{"compound": "diamond cubic Si", "space_group": "Fd-3m", "system": "Te on Si's site next to interstitial O, charge +2, C1 but nearly Cs symmetry, atom: the defect's O, with 2 Si as neighbours", "method": "DFT (r2SCAN)", "Einstein wavenumber ν̃_E in the stiffest direction with the remaining atoms held fixed [cm-1]": 1032, "single-atom vibrational frequency along the axis of intermediate stiffness with all other atoms frozen [cm-1]": 193, "single-atom vibrational frequency in the softest direction with all other atoms frozen [cm-1]": 135}
{"compound": "low quartz (SiO2)", "system": "phosphorus-on-silicon substitution, charge +1, C2 symmetry, atom: the defect's P, with 4 O as neighbours", "method": "RPBE at r2SCAN's lattice", "Einstein wavenumber ν̃_E in the stiffest direction with the remaining atoms held fixed [cm-1]": 749}
{"compound": "4H-SiC", "space_group": "P63mc", "system": "B on Si's site next to C on Si's site, 4H polytype, charge +1, C1 symmetry, atom: the defect's B, with 3 C as neighbours", "method": "DFT (r2SCAN)", "remark": "the structure may be metastable in r2SCAN; the structure changed as it relaxed; further local modes may be missing", "Einstein wavenumber ν̃_E in the stiffest direction with the remaining atoms held fixed [cm-1]": 756, "single-atom vibrational frequency along the axis of intermediate stiffness with all other atoms frozen [cm-1]": 749, "single-atom vibrational frequency in the softest direction with all other atoms frozen [cm-1]": 592}
{"compound": "monoclinic HfO2", "system": "silicon-on-hafnium substitution, charge 0, C1 symmetry, atom: the defect's Si, with 4 O as neighbours", "method": "DFT (r2SCAN)", "Einstein wavenumber ν̃_E in the stiffest direction with the remaining atoms held fixed [cm-1]": 619, "single-atom vibrational frequency along the axis of intermediate stiffness with all other atoms frozen [cm-1]": 589, "single-atom vibrational frequency in the softest direction with all other atoms frozen [cm-1]": 497}
{"compound": "InGaZnO4", "space_group": "P2/m", "system": "oxygen self-interstitial, Ga and Zn ordered in rows, charge +1, C1 but nearly Cs symmetry, atom: the defect's O, with 1 O and 2 In as neighbours", "method": "DFT (r2SCAN)", "remark": "a nearby empty level may soften the modes too much", "Einstein wavenumber ν̃_E in the stiffest direction with the remaining atoms held fixed [cm-1]": 778, "single-atom vibrational frequency along the axis of intermediate stiffness with all other atoms frozen [cm-1]": 320, "single-atom vibrational frequency in the softest direction with all other atoms frozen [cm-1]": 288}
{"compound": "monoclinic ZrO2", "system": "nitrogen at an interstitial site, charge +1, C1 symmetry, atom: the defect's N, with 2 O and 2 Zr as neighbours", "method": "DFT (r2SCAN)", "Einstein wavenumber ν̃_E in the stiffest direction with the remaining atoms held fixed [cm-1]": 717, "single-atom vibrational frequency along the axis of intermediate stiffness with all other atoms frozen [cm-1]": 571, "single-atom vibrational frequency in the softest direction with all other atoms frozen [cm-1]": 508}
{"compound": "CuAu-I ordered InGaAs2", "space_group": "P-4m2", "system": "vacancy of As next to interstitial H, In and Ga in alternate (001) planes (the real alloy is mostly random), charge 0, Cs symmetry, atom: the defect's H, with 1 Ga as neighbours", "method": "DFT (r2SCAN)", "remark": "the structure may be metastable in r2SCAN", "Einstein wavenumber ν̃_E in the stiffest direction with the remaining atoms held fixed [cm-1]": 1869, "single-atom vibrational frequency along the axis of intermediate stiffness with all other atoms frozen [cm-1]": 506, "single-atom vibrational frequency in the softest direction with all other atoms frozen [cm-1]": 483}
{"compound": "β-Si3N4", "space_group": "P63/m", "system": "boron–silicon complex (B_Si–Si_N), charge +1, C1 symmetry, atom: the defect's B, with 3 N and 1 Si as neighbours", "method": "HSE06 at r2SCAN's lattice", "Einstein wavenumber ν̃_E in the stiffest direction with the remaining atoms held fixed [cm-1]": 892}